First-principles data

r2SCAN+rVV10 predicts that a Ti5Al2C3(0001)/ScAlN2(010) [wurtzite (10-10)] stack has a shortest distance across the interface of 2.15 Å and an interfacial dipole of 3.01 eV.
r2SCAN+rVV10 with HSE06 band edges predicts that Fd-3m Ca2Ta2O7(110) on Pnma GeS(001) has a valence band offset ΔEv (positive if lower in the substrate) of -1.84 eV and a conduction band offset ΔEc (positive if lower in the substrate) of 0.18 eV.
r2SCAN+rVV10 predicts that an orthorhombic SrZrO3(101)/Ru(10-10) stack (remark: this method missed its lab check) has an ion-clamped dielectric constant of the film perpendicular to its plane of 4.28.
r2SCAN predicts that Pt3Sn on a ZnO(0001) substrate has an interfacial energy γ of 1.10 J/m^2.
r2SCAN gives PtBi2 on a 6H-SiC(000-1) substrate an interfacial energy γ of 1.39 J/m^2.
r2SCAN+rVV10 with HSE06 band edges predicts that the Ir(001)/LaAlO3(10−10) interface has an Ec − EF at the interface of 2.64 eV.
r2SCAN+rVV10 with HSE06 band edges gives ZnSe(110) on an AgInS2(110) substrate (remark: not checked against measurements) a valence band offset ΔEv (positive if lower in the substrate) of 0.08 eV and a conduction band offset ΔEc (positive if lower in the substrate) of 0.97 eV.
r2SCAN with hybrid band edges gives amorphous InTaO4 on Si (remark: a learned potential made the glass; this method failed its lab check) a ΔEc (insulator relative to the semiconductor) of 0.303 eV and a ΔEv (barrier for holes) of 3.295 eV.